Calculated properties

According to PBEsol+SOC, Na2VS2F in C2/m (at 16 GPa) has a N(E) within ~0.4 eV of EF of 0.300 states/eV per atom, a maximum local spin moment of 0.412 Bohr magnetons and a maximum absolute site-resolved orbital moment m_orb of 0.006 Bohr magnetons.

According to rev-vdW-DF2, GaAs₅ in Cc, #9 (external pressure of 2 GPa) has a N(E) within ~0.4 eV of EF of 0.324 states/eV per atom.

At the r2SCAN level, Ru₄CuPt₃Al₈ in I4/mmm, #139 shows a N(E) within ~0.4 eV of EF of 0.249 states/eV per atom.

At the optB88-vdW level, La₃Pd₄Ag₄ in Immm, #71 shows a N(E) within ~0.4 eV of EF of 0.495 states/eV per atom.

According to r2SCAN, BaPdSn₂ in Pnma, #62 has a N(E) within ~0.4 eV of EF of 0.394 states/eV per atom and an energy per atom referenced to the Cmcm structure of 118.5 meV per atom.

At the PBEsol level, Ca₂CrP₃ in P-1, #2 shows a N(E) within ~0.4 eV of EF of 0.467 states/eV per atom.

According to OFR2, Sn₇Si₂C₃ in Cm, #8 has a N(E) within ~0.4 eV of EF of 0.144 states/eV per atom.

At the HSE06 level, PbPd₆Bi in Cmmm, #65 (P4/mmm atomic arrangement) shows a N(E) within ~0.4 eV of EF of 0.354 states/eV per atom.

At the r2SCAN level, Fe₅CoAl₂ in Pbam, #55 shows a N(E) within ~0.4 eV of EF of 0.520 states/eV per atom, a spin polarisation of the electronic states near the Fermi level of -35.71 % and a maximum local spin moment of 2.812 Bohr magnetons.

At the TASK level, MgTaRuCu in P4₂22, #93 shows a N(E) within ~0.4 eV of EF of 0.527 states/eV per atom.

According to LDA, MnPd5As in P4/mmm (spins 120° spiral) has a N(E) within ~0.4 eV of EF of 0.439 states/eV per atom and a maximum local spin moment of 3.994 Bohr magnetons.

At the r2SCAN level, Nb₂MnIr₃ in Cmmm, #65 (120° spiral magnetic order) shows a N(E) within ~0.4 eV of EF of 0.689 states/eV per atom and a maximum local spin moment of 3.299 Bohr magnetons.